Calculated properties

DFT (LDA) run on CaMnSnO4 in Imma, +1% uniaxial strain along [100] finished: largest atomic spin magnetic moment = 4.370 Bohr magnetons, elastic strain energy = 0.513 meV per atom, σ_uniaxial (tensile > 0) = 1.221 GPa
DFT-PBE run on Ni8CO in P4/mmm, no spin finished: theoretical E_gap = 0.0 eV
PET-MAD-S 1.6 (machine-learned potential) run on Sn7Ge3Si6 in Pm finished: lowest zone-center optical phonon frequency (negative if imaginary) = 25.61 cm^-1
rev-vdW-DF2 run on VSn₂S₆ in P3̄m1, No. 164, +3% uniaxial strain along [0001] finished: average transverse strain = -0.247 %